First-principles data

| formula | symmetry | case | functional | remark | result |
|---|---|---|---|---|---|
| rhombohedral ordered Mg0.8Cd0.2Te | R3m, #160 | - | HSE06 hybrid DFT | - | calculated lowest direct band-gap energy E_dir 2.383 eV |
| hexagonal CuLi4AsF3 | P6/mmm, #191 | +2.25% [0001] uniaxial strain, lateral dimensions fixed | DFT (PBEsol) | - | average nearest-neighbour interatomic distance 2.002 Å; minimum distance from Li to its nearest neighbors 1.856 Å; longest Li–neighbour distance in the first coordination sphere 1.856 Å |
| orthorhombic TiGeSi | F222, #22 | uniaxial strain ε = +1.5% along [100] | DFT (PBE) | - | electronic density of states near the Fermi level (within about 0.2 eV) 0.356 states/eV per atom |
| hexagonal B2NP | P-6m2, #187 | - | GFN1-xTB (tight binding) | doubtful: it relaxed to a cell whose proportions differ from the given one's by over 8% | single-crystal elastic constant C44 4.16 GPa; Poisson's ratio (Voigt–Reuss–Hill average) 0.420 |
| RbKNb2O6 | Amm2 | - | DFT (PBE) | - | volume 13.9 Å3/atom |
| hexagonal Ni6ZrGe3Si3 | P-6m2, #187 | - | r2SCAN meta-GGA | - | volume 12.7 Å3/atom |
| rhombohedral AuLaO2 | R-3m, #166 | at p = 10 GPa | LDA (VWN) | - | calculated lowest direct band-gap energy E_dir 2.301 eV |
| tetragonal ZnNaP | P4/nmm, #129 | uniaxial strain ε = +1.5% along [001] | DFT (PBE) | - | volume 19.4 Å3/atom |